Calculated properties

Task: estimate the r2SCAN meta-GGA result for Ga4AlInN6 (No. 65) (uniaxial [001] strain of -1.6%).
Answer: frequency of the lowest Γ-point optical mode (negative values denote imaginary frequencies) 60.38 cm⁻¹

Q: What does EAM (force field) give for CoPt2Ni5 (No. 139)?
A: The frequency of the lowest Γ-point optical mode (negative values denote imaginary frequencies) is 95.14 cm⁻¹.

Q: What does GFN1-xTB (tight binding) give for B4P3Bi (No. 38)?
A: The frequency of the lowest Γ-point optical mode (negative values denote imaginary frequencies) is 94.92 cm⁻¹.

Task: estimate the DFT (PBEsol) result for Hg3Ag (No. 25).
Answer: frequency of the lowest Γ-point optical mode (negative values denote imaginary frequencies) 25.13 cm⁻¹

Q: What does WC give for ordered Cd0.2Hg0.8S0.6Te0.4 (No. 44)?
A: The frequency of the lowest Γ-point optical mode (negative values denote imaginary frequencies) is 12.57 cm⁻¹.

Task: estimate the PET-OMat-S (machine-learned potential) result for NbTiMoCo (No. 99).
Answer: frequency of the lowest Γ-point optical mode (negative values denote imaginary frequencies) 99.45 cm⁻¹

Q: What does r2SCAN meta-GGA give for Cu2Mo2O7 (No. 2)?
A: The frequency of the lowest Γ-point optical mode (negative values denote imaginary frequencies) is 52.37 cm⁻¹.

Task: estimate the SevenNet-l3i5 (machine-learned potential) result for Ru6Al5Si (Cmmm).
Answer: frequency of the lowest Γ-point optical mode (negative values denote imaginary frequencies) 94.53 cm⁻¹

Task: estimate the MACE-MPA-0 (machine-learned potential) result for Ti3V2Cr3 (Immm).
Answer: frequency of the lowest Γ-point optical mode (negative values denote imaginary frequencies) 98.98 cm⁻¹

Q: What does MACE-MPA-0 (machine-learned potential) give for MnFeCo2As2 (No. 26)?
A: The frequency of the lowest Γ-point optical mode (negative values denote imaginary frequencies) is 83.00 cm⁻¹.

Task: estimate the EAM (force field) result for FeNiCu2 (I-4m2).
Answer: frequency of the lowest Γ-point optical mode (negative values denote imaginary frequencies) 174.8 cm⁻¹

Task: estimate the rVV10 result for C8H8N2O2 (C2/c) (at 4.5 GPa).
Answer: frequency of the lowest Γ-point optical mode (negative values denote imaginary frequencies) 98.00 cm⁻¹

Task: estimate the HSE06 hybrid DFT result for MnIrCoSn (No. 216).
Answer: frequency of the lowest Γ-point optical mode (negative values denote imaginary frequencies) 156.1 cm⁻¹

Task: estimate the rigid-ion Morse (force field) result for SrZn2O3 (Immm).
Answer: frequency of the lowest Γ-point optical mode (negative values denote imaginary frequencies) 99.01 cm⁻¹

Q: What does SevenNet-0 (machine-learned potential) give for La2NiAgGe4 (Amm2)?
A: The frequency of the lowest Γ-point optical mode (negative values denote imaginary frequencies) is 49.93 cm⁻¹.

Q: What does MACE-MPA-0 (machine-learned potential) give for PbCdSe2 (No. 26)?
A: The frequency of the lowest Γ-point optical mode (negative values denote imaginary frequencies) is 17.75 cm⁻¹.

Q: What does rVV10 give for TiVS3Se (Pm)?
A: The frequency of the lowest Γ-point optical mode (negative values denote imaginary frequencies) is 63.81 cm⁻¹.

Task: estimate the r2SCAN meta-GGA result for ordered MnFe2Si0.5Ge0.5 (No. 123) (remark: doubtful: it relaxed to a cell whose proportions differ from the given one's by over 8%).
Answer: frequency of the lowest Γ-point optical mode (negative values denote imaginary frequencies) 80.36 cm⁻¹

Q: What does DFT (PBEsol) give for ordered Cs0.5Rb0.5H (No. 123) (biaxially strained by -1.2% in the (110) plane)?
A: The frequency of the lowest Γ-point optical mode (negative values denote imaginary frequencies) is 27.11 cm⁻¹, the direction-averaged optical dielectric constant is 3.752 and the long-wavelength index of refraction (isotropic average) is 1.937.

Task: estimate the DFT (PBEsol) result for TiSiSe (No. 129) (cell parameters taken from ZrSiSe).
Answer: frequency of the lowest Γ-point optical mode (negative values denote imaginary frequencies) 105.3 cm⁻¹

Task: estimate the SevenNet-l3i5 (machine-learned potential) result for ReFeAl (No. 107) (remark: doubtful: it relaxed to a cell whose proportions differ from the given one's by over 8%).
Answer: frequency of the lowest Γ-point optical mode (negative values denote imaginary frequencies) 149.9 cm⁻¹

Q: What does HSE06 hybrid DFT give for YZn2Al (No. 194)?
A: The frequency of the lowest Γ-point optical mode (negative values denote imaginary frequencies) is 90.84 cm⁻¹.

Task: estimate the r2SCAN meta-GGA result for EuPd5 (F-43m).
Answer: frequency of the lowest Γ-point optical mode (negative values denote imaginary frequencies) 52.56 cm⁻¹

Task: estimate the MACE-MPA-0 (machine-learned potential) result for Hf3Fe4In (No. 166).
Answer: frequency of the lowest Γ-point optical mode (negative values denote imaginary frequencies) 96.15 cm⁻¹

Q: What does DFT (PBEsol) give for TiNbMo6 (No. 123)?
A: The frequency of the lowest Γ-point optical mode (negative values denote imaginary frequencies) is 149.5 cm⁻¹.

Q: What does SevenNet-0 (machine-learned potential) give for BaLa2SnO6 (No. 123)?
A: The frequency of the lowest Γ-point optical mode (negative values denote imaginary frequencies) is -197.9 cm⁻¹.

Q: What does r2SCAN meta-GGA give for Rb2CdSnTe4 (No. 121)?
A: The frequency of the lowest Γ-point optical mode (negative values denote imaginary frequencies) is 41.72 cm⁻¹.

Task: estimate the DFT-LDA result for GeHfO3 (R3m).
Answer: frequency of the lowest Γ-point optical mode (negative values denote imaginary frequencies) 164.8 cm⁻¹

Q: What does PET-OMAD-S (machine-learned potential) give for ordered Sn0.2Ge0.8S0.4Te0.6 (No. 107)?
A: The frequency of the lowest Γ-point optical mode (negative values denote imaginary frequencies) is -129.4 cm⁻¹.

Task: estimate the PET-OMat-S (machine-learned potential) result for AuSnBi (No. 215).
Answer: frequency of the lowest Γ-point optical mode (negative values denote imaginary frequencies) 38.65 cm⁻¹

Q: What does PET-OMAD-S (machine-learned potential) give for CsAlTe2 (Ama2)?
A: The frequency of the lowest Γ-point optical mode (negative values denote imaginary frequencies) is 17.91 cm⁻¹.

Task: estimate the PET-OMat-S (machine-learned potential) result for Ca2CoBiO6 (No. 12).
Answer: frequency of the lowest Γ-point optical mode (negative values denote imaginary frequencies) -53.16 cm⁻¹